the reaction AlH(dmap)* → Al(dmap)* + H* on Al/Cu-terminated η2-CuAl(001) (axes b < c < a) (dmap: 1-dimethylamino-2-propoxide) was studied in rev-vdW-DF2 (remark: this method missed its lab check), where its activation barrier from the adsorbed reactant equals 0.67 eV.

the reaction Mo((CH3)3CN)2(N(CH3)2)2* → Mo(CH3C(CH2)(CH3)N)((CH3)3CN)(N(CH3)2)2* + H* on Si-terminated tetragonal MoSi2(112) precovered with 3.6 I per nm² (cell cross-section 1.65 nm^2) was studied in rev-vdW-DF2 (remark: this method missed its lab check on clean surfaces' barriers; the barrier may be too high, as the path starts above the reactants' lowest state), where its activation barrier from the adsorbed reactant equals 2.00 eV.

Within r²SCAN+rVV10//rev-vdW-DF2, the reaction Ru(C6H6)(tmm)* → Ru(C6H6)* + tmm* on Ru(0001) precovered with 3.1 tmm per nm² (1.59 nm² cell, tmm: trimethylenemethane) (remark: the same calculation in rev-vdW-DF2 missed its lab check on clean surfaces' barriers; only an estimate, as no saddle converged) is found to have an activation barrier from the adsorbed reactant of 6.37 eV and an energy of the transition state relative to the gas-phase reactant of 5.73 eV.

the elementary step CH3CH2I(ads) → CH2CH2I(ads) + H(ads) on Mo(110) at a toluene precoverage of 1.1 nm⁻² (cell cross-section 1.75 nm^2) was studied in r²SCAN+rVV10//rev-vdW-DF2 (remark: the same calculation in rev-vdW-DF2 missed its lab check on clean surfaces' barriers; the path may rise further; only an estimate, as no saddle converged; further bonds break past the saddle), where its activation barrier from the adsorbed reactant equals 0.09 eV.

dissociation of adsorbed SiBr2I2 into SiBr2I* and I* on Si-terminated Mo5Si3(110) was studied in rev-vdW-DF2 (remark: this method missed its lab check; a much lower path may exist; DFT didn't follow the whole path), where its activation barrier from the adsorbed reactant equals 1.70 eV and its energy of the transition state relative to the gas-phase reactant equals -0.79 eV.

the reaction Rh(acac)(cod)* → Rh(acac)* + cod* on Rh(211) precovered with 5.6 Al per nm² (1.78 nm² cell, acac: acetylacetonate, cod: 1,5-cyclooctadiene) was studied in r²SCAN+rVV10//rev-vdW-DF2 (remark: the same calculation in rev-vdW-DF2 missed its lab check on clean surfaces' barriers; it may split as it lands; the slab's lower magnetic state isn't used), where its activation barrier from the adsorbed reactant equals 1.01 eV.

Within r²SCAN+rVV10//rev-vdW-DF2, the reaction (CH3)3CNH2* → CH3C(CH2)(CH3)NH2* + H* on Ir(111) precovered with 2.5 Me-amd per nm² (1.61 nm² cell, Me-amd: N,N'-dimethylacetamidinate) (remark: the same calculation in rev-vdW-DF2 missed its lab check on clean surfaces' barriers) is found to have an activation barrier from the adsorbed reactant of 0.72 eV.

the reaction SiI2OC(CH3)(CHC(CH3)(O))* → acac* + SiI2* on Co/Si-terminated CoSi2(110) (acac: acetylacetonate) was studied in RPBE//rev-vdW-DF2, where its activation barrier from the adsorbed reactant equals 0.40 eV.

the reaction dmap* → CH3N(CH3)CH2C(CH3)O* + H* on Al-terminated NiAl(100) (dmap: 1-dimethylamino-2-propoxide) was studied in optB88-vdW//rev-vdW-DF2 (remark: the same calculation in rev-vdW-DF2 missed its lab check; the barrier may be too low, as DFT didn't follow the whole path), where its activation barrier from the adsorbed reactant equals 0.93 eV.

Within rev-vdW-DF2, the surface dissociation step AlH(CH3)* + * → Al(CH3)* + H* on Al/Ru-terminated RuAl(110) (remark: this method missed its lab check; the top lies below the separated reactants or products) is found to have an activation barrier from the adsorbed reactant of 0.05 eV.

Within rev-vdW-DF2, adsorbed CH3C → adsorbed CH2C + adsorbed H on θ-CuAl2(101) with Al/Cu termination (remark: this method missed its lab check) is found to have an activation barrier from the adsorbed reactant of 1.03 eV.

the reaction Hf(cyclo[C(CH2)CHCHCHCH])(CH3O)(MeCp)(CH3)* → Hf(CH3O)(MeCp)(CH3)* + cyclo[C(CH2)CHCHCHCH]* on Hf/N-terminated HfN(100) was studied in r²SCAN+rVV10//rev-vdW-DF2 (remark: the same calculation in rev-vdW-DF2 missed its lab check; an adsorbate's ring lies on the surface, and has nearly left its metal; the saddle has no imaginary mode on a rigid slab), where its activation barrier from the adsorbed reactant equals 0.46 eV.

Within r²SCAN+rVV10//rev-vdW-DF2, the decomposition of adsorbed MoCl3 to adsorbed MoCl2 and adsorbed Cl on silicon-terminated Mo3Si(110) with 17.7 preadsorbed silicon atoms per square nanometer (cell cross-section 1.35 nm^2) (remark: the same calculation in rev-vdW-DF2 missed its lab check on clean surfaces' barriers; the surface itself rearranges; an adsorbed state may be short-lived; the search may have missed a lower arrangement of the layer) is found to have an activation barrier from the adsorbed reactant of 0.26 eV and a reverse activation barrier from the separately adsorbed products of 0.87 eV.

SiH3* dissociation to SiH2* + H* at the (111) surface of platinum was studied in RPBE//rev-vdW-DF2 (remark: the saddle is mainly another motion than the bond's breaking), where its activation barrier from the adsorbed reactant equals 0.03 eV.

the reaction Al(N(CH3)2)(C2H5)* → Al(N(CH3)2)* + C2H5* on Al-terminated D023-ZrAl3(110) was studied in rev-vdW-DF2 (remark: this method missed its lab check), where its activation barrier from the adsorbed reactant equals 0.75 eV.

the reaction CO* → C* + O* on Si-terminated NbSi2(10-12) precovered with 13.7 Si per nm² (1.53 nm² cell) was studied in rev-vdW-DF2 (remark: this method missed its lab check on clean surfaces' barriers; the surface itself rearranges; the layer has a lower arrangement that the search missed), where its activation barrier from the adsorbed reactant equals 0.84 eV.

Within RPBE//rev-vdW-DF2, NiCl2* → NiCl* + Cl* on δ-Ni2Si(100) (b < a < c), Ni-terminated, 11.5 H nm⁻² precoverage (cell cross-section 1.05 nm^2) is found to have an activation barrier from the adsorbed reactant of 0.32 eV, an energy of the transition state relative to the gas-phase reactant of -1.12 eV and an energy of the transition state less that on the clean surface, both relative to the gas of 1.40 eV.

the reaction Ti(HCl)(NH2)CpCl* → Ti(NH2)CpCl* + HCl* on N/Ti-terminated TiN(100) was studied in optB88-vdW//rev-vdW-DF2 (remark: the same calculation in rev-vdW-DF2 missed its lab check; close to its periodic image, so may depend on the cell's size; a reactant or product has no intact minimum), where its activation barrier from the adsorbed reactant equals 0.10 eV.

the dissociation of Ni(CH3C(O)CHC(CH2)O)* into Ni* and CH3C(O)CHC(CH2)O* on Al-terminated Ni2Al3(10-11) was studied in optB88-vdW//rev-vdW-DF2 (remark: the same calculation in rev-vdW-DF2 missed its lab check; the saddle is mainly another motion than the bond's breaking), where its activation barrier from the adsorbed reactant equals 0.85 eV.

the reaction Ru(dmbd)* → Ru(CH3C(CH)C(CH2)CH3)* + H* on Ru/Si-terminated CsCl-type RuSi(110) precovered with 14.4 Si per nm² (0.97 nm² cell, dmbd: 2,3-dimethylbutadiene) was studied in RPBE//rev-vdW-DF2 (remark: the barrier may be too high, as the path starts above the reactants' lowest state; the surface itself rearranges; the layer rearranges into a higher form than its reference, and a lower one may exist; the barrier may be too low, as DFT didn't follow the whole path), where its activation barrier from the adsorbed reactant equals 1.99 eV.